Simulation summary

According to DFT (LDA), Fe substituting for Pd (site 1 of 3) in Pd3CuSe6 in R3 (1 in 12) has a mean density of states in a window of roughly ±0.4 eV centred on E_F of 0.505 states/eV per atom.
According to r2SCAN+D3(BJ), Cl_{Se} (site 3 of 3) in Sb₄Se₃ in C2/m (on 1 of 18 sublattice sites) has a mean density of states in a window of roughly ±0.4 eV centred on E_F of 0.213 states/eV per atom.